Crystal  Symmetry  System  Theory  ΔE_sub [eV]
intermetallic LaPd4Ag2  I4/mmm  Au(Ag) defect, 1 in 8  MACE-MPA-0 (machine-learned potential)  -0.31